We ran SCAN+rVV10 on Cr2O8PbSr in I-4m2 and found that its V/N is 15 Å3/atom.

When Ag2Se2SnTe2Zn in C2 is calculated with BEEF-vdW, the V/N is 31 Å3/atom.